{"compound": "Mg3CdZn2O6", "space_group": "C222", "system": "neutral Zn vacancy, 48-atom cell", "method": "DFT (PBEsol)", "net spin magnetization integrated over the cell [Bohr magnetons]": 2, "highest spin magnetic moment among all atomic sites [Bohr magnetons]": 0.338}
{"compound": "LiAlP2S6", "space_group": "C2/c", "system": "sheet, 1 layer", "method": "rev-vdW-DF2", "theoretical E_gap [eV]": 2.86}
{"compound": "TiNi2Sn", "space_group": "Fm-3m, no. 225", "system": "Sb substitutional on Sn (Sb_Sn), substitution level 1/8", "method": "HSE06 hybrid DFT", "density of states within about 0.4 eV of the Fermi energy [states/eV per atom]": 0.359}
{"compound": "Ni3N", "space_group": "P6322", "method": "r²SCAN-L", "density of states within about 0.4 eV of the Fermi energy [states/eV per atom]": 0.710}
{"compound": "Ti2Ta", "space_group": "P6/mmm, no. 191", "method": "DFT (PBEsol)", "bulk elastic modulus [GPa]": 149}
{"compound": "SrAg3Ga", "space_group": "I4mm, no. 107", "system": "neutral Ga self-interstitial (Ga_i), 25-atom cell, chemical potentials of the pure elements", "method": "PET-OMat-S (machine-learned potential)", "formation energy E_f [eV]": 0.66}
{"compound": "InCuHfSe3", "space_group": "Cmcm, no. 63", "system": "Pb substitutional on In (Pb_In), substitution level 1/6", "method": "HSE06 hybrid DFT", "theoretical energy gap between occupied and unoccupied states [eV]": 0.000, "highest spin magnetic moment among all atomic sites [Bohr magnetons]": 0.116}
{"compound": "BaAg3In4", "space_group": "P4/mmm", "system": "neutral In vacancy, 32-atom cell", "method": "HSE12", "density of states within about 0.4 eV of the Fermi energy [states/eV per atom]": 0.372}